Computed values

RPBE predicts that F solute at the (21-31) twin boundary in hexagonal close-packed Ru (one impurity atom per 0.93 nm²) (remark: the same calculation in r2SCAN missed its lab check) has a lowest segregation energy, referenced to a substitutional site in bulk Ru (negative values favour segregation) of -2.03 eV.